- SrCd2TeO6 [R-3]: DFT-r2SCAN static dielectric constant ε_0 15.7
- Ag3TeF [R3, rhombohedral]: DFT-PBEsol (remark: doubtful) static dielectric constant ε_0 16.5
- NaScPb2O6 [R3, rhombohedral], -0.5% biaxial strain in the (10-10) plane: DFT-r2SCAN static dielectric constant ε_0 15.1
- ordered K0.5Na0.5MgSi2O5F [C2/m, monoclinic], -4.5% uniaxial strain along [100]: DFT-r2SCAN static dielectric constant ε_0 6.0
- MgBe2Zn2Se5 [R3m]: DFT-PBEsol static dielectric constant ε_0 8.9
- NaCu3O2 [P2, monoclinic]: DFT-PBEsol (remark: doubtful) static dielectric constant ε_0 12.3
- CaAlNO [Pmc2_1, orthorhombic]: DFT-PBEsol static dielectric constant ε_0 9.6
- titania [Pna2_1, orthorhombic]: DFT-r2SCAN static dielectric constant ε_0 6.8 [measured: TiO2 (phase not stated): static permittivity 100 (typical value)]
- K2ScSbTe3S [Pm], -1.2% uniaxial strain along [001]: DFT-r2SCAN static dielectric constant ε_0 21.2
- In2S2Se [I41md]: DFT-PBEsol static dielectric constant ε_0 8.1
- NaNCO [R-3, rhombohedral]: r2SCAN+D3(BJ)-ATM static dielectric constant ε_0 3.7
- Ba2ScNbO6 [C2/m, monoclinic], on the lattice of Sr2ScNbO6: DFT-PBEsol static dielectric constant ε_0 37.9 [measured: unstrained Ba2ScNbO6 (phase not stated): static permittivity 35.7 (ceramic, microwave)]
- chalcopyrite magnesium silicon arsenide: PBEsol+D3(BJ)-ATM (remark: doubtful) static dielectric constant ε_0 12.3
- ordered Sr0.5Ca0.5BiO3 [R3, rhombohedral], -1.5% biaxial strain in the (10-10) plane: DFT-r2SCAN static dielectric constant ε_0 21.7
- ordered MgS0.8Te0.2 [I-4m2, tetragonal], -1% biaxial strain in the (001) plane: DFT-r2SCAN static dielectric constant ε_0 6.6
- ordered Al0.25Sc0.25In0.5N [C2/m, monoclinic]: DFT-PBEsol static dielectric constant ε_0 41.4